[PBEsol ΔSCF on r2SCAN+rVV10 geometries] clean NiAl(110), Cl atom (bonded to In, and to Al of the surface; one of 2 alike) of intact adsorbed InCl3, surface coverage 1.08 nm⁻² (remark: not checked against measurements): Cl 2p3/2 core-level shift (CLS) from Cl bound to In in gas-phase InCl3 after conversion to the vacuum scale by adding the adsorbate-free surface's work function = -2.81 eV
[r2SCAN + T-matrix and Boltzmann transport] sapphire (aluminium oxide), substitutional Mo impurity at the Al site, +3 charge state, 1 × 10²⁰ defects per cm³, excluding scattering by free carriers, isotropic average (remark: this method missed its lab check on dopants that give free carriers; the defect's scattering is probably a little low; may not be converged in the phonon mesh): phonon thermal conductivity at 300 K with defect-induced force-constant changes but no mass difference = 30.2 W m-1 K-1
[rev-vdW-DF2//r2SCAN+rVV10] clean (111) facet of Cu, reaction HfCp(NMe2)3 → Hf(C5H5)(NMe2)2* + NMe2* (HfCp(NMe2)3 = (cyclopentadienyl)tris(dimethylamido)hafnium) at a full inhibitor layer of ethanethiol (bound by EtSH → C2H5S* + ½ H2; 6.1 per nm²), less one molecule per cell,, simulation cell cross-section 1.48 nm² (remark: not checked against measurements; a surface atom is drawn up, over an unknown barrier; from a constrained structure, not a true saddle): transition-state energy referenced to the reactants at infinite separation = 2.08 eV, surface reaction barrier starting from the adsorbed state = 2.66 eV, increase in TS energy caused by the inhibitor, relative to the uninhibited surface, each at its best site = 2.27 eV
[r2SCAN meta-GGA] amorphous InGaZnO4 containing one interstitial O2 molecule, at a site beside a void where it rests at charge 0 as a triplet O2 molecule, with O bonded to Zn at 2.47 Å, and O bonded to In at 2.52 Å, In at 2.59 Å (remark: a learned potential made the glass; not checked against measurements, and a related check on crystals missed; one site in one model): (0/2−) transition level below the conduction band = 0.51 eV, (0/−) acceptor level below the conduction band = 0.68 eV, (−/2−) double acceptor level below the conduction band = 0.35 eV
[HSE06 hybrid DFT] wurtzite Al0.75Sc0.25N with 2.08% Be on the cation sublattice and 2.08% O on the anion sublattice, zero external stress, random alloy modelled by one Al35Sc12BeN47O SQS, no domain walls (remark: the same calculation in r2SCAN+rVV10 missed its lab check): piezoelectric tensor component d33 = 15.5 pm/V, piezoelectric tensor component d31 = -5.7 pm/V, piezoelectric tensor component d15 = -2.3 pm/V, effective d33,f of a film clamped by its substrate, along c = 9.47 pm/V
[r2SCAN ΔSCF] zinc-blende Si0.5Ge0.5, defect pair of a substitutional Sn impurity at the Ge site and a missing Si atom, an ordered alloy, charge -2, atom: Ge with 3 Si at 2.40 to 2.44 Å and 1 Sn at 2.93 Å, 2.2 Å from the defect (remark: such values missed their lab check; one k-point can split like atoms by about 0.3 eV): Ge 2p core-level shift relative to the perfect crystal = -1.11 eV, initial-state component of the germanium 2p XPS chemical shift, referenced to the defect-free host = -0.96 eV, screening contribution to the Ge 2p binding-energy shift with respect to the pristine crystal = -0.15 eV
[r2SCAN+rVV10] wurtzite GaN co-doped with Ca (16.7% of cation sites) and Si (16.7% of cation sites), (0001) epitaxial film, -2% biaxial strain, alloy modeled by one Ga32Ca8Si8N48 SQS (remark: not checked against measurements; functionals disagree widely): kt2 (electromechanical coupling) = 0.4 %
[CCSD(T)//PBE0-D3(BJ)] gas-phase reaction AlBr3(CO) → AlBr3 + CO: bond dissociation enthalpy at 298 K = 42.5 kJ/mol
[r2SCAN+rVV10] amorphous SiOₓ with x = 1.5 (modelled as Si44O66), reaction Si-Si + HF → Si-F + H-Si of one molecule with one Si-Si bond, at one 2.42 Å bond picked for a low transition state, with the attacked Si bonded to 2 O and 2 Si, and the leaving Si to 2 O and 2 Si at angles of 101°, 105° and 125° to the bond (remark: the glass is a bond-switching model): ZPE(pre-reaction complex) − ZPE(free molecule) − ZPE(empty glass) = 0.07 eV, zero-point vibrational energy correction to the reaction energy (isolated molecule and bare glass as reactants) = 0.06 eV
[HSE06 ΔSCF on r2SCAN+rVV10 geometries] amorphous HfO2 with a surface fluorine density of 6.7 nm⁻², surface F atom (bonded to Hf; level with the surface's top heavy atom) (remark: its lab check passed, but had no case like this; one small patch, and a learned potential made the glass; the surface is metastable, as it has a lower form): F 1s photoelectron peak position on a vacuum-referenced binding-energy scale calibrated with one experimental line = 690.52 eV
[B2GP-PLYP-D3(BJ)//ωB97X-D3(BJ)] reaction GeCl3(NSi2H6)(g) + e⁻ → GeCl2(NSi2H6)(g) + Cl⁻(g) (remark: not checked against measurements): reaction threshold energy from thermochemistry at 0 K = 0.37 eV
[r2SCAN meta-GGA] In2O3 (amorphous), In atom (bonded to 6 O at 2.07 to 2.33 Å), non-defective cell, melt-quench realization 4 (remark: such values missed their lab check, which had only other elements; a learned potential made the glass): ¹¹⁵In C_Q = -204 MHz, asymmetry parameter η of the electric field gradient tensor = 0.40
[DFT-LDA] α-PbO2-type TiO2 with 1 Sc for Ti and 1 Cl for O in 8 formula units, lowest arrangement found, stress-free (remark: the same calculation in r2SCAN+rVV10 missed its lab check; these methods wrongly put other TiO2 phases below rutile; the α-PbO2-type cell's phonons weren't tested): E − E_rutile = 22.4 meV per formula unit
[rev-vdW-DF2] OH adsorbed on N/Ti-terminated TiN(100) (remark: this method missed its lab check): E_f (vs. H2O(g), H2(g)) = -0.93 eV
[r2SCAN-D4//ωB97X-D3(BJ)] gas-phase dissociative ionization e⁻ + dmamp → CH2NMe2⁺ + Me2CO + 2 e⁻, parent molecule: 1-dimethylamino-2-methyl-2-propoxyl radical (remark: not checked against measurements): reaction threshold energy from thermochemistry at 0 K = 5.56 eV
[HSE06 hybrid DFT] ordered Hf0.5Zr0.5O2 (space group P-1), substitutional Cr impurity at the Zr site, atomically ordered alloy (remark: this method missed its lab check on levels): zero-phonon energy for electron capture at a centre of charge 0 = 3.94 eV, relaxation energy for electron capture in charge state 0 = 1.26 eV, mean phonon energy E_ph for capture of an electron by the 0 charge state = 78 meV, lower bound on the HR factor for electron capture at charge 0 = 16.2, classical barrier for nonradiative electron capture in the 0 charge state = 1.43 eV, free-to-bound emission peak (radiative electron capture, initial q = 0) = 2.69 eV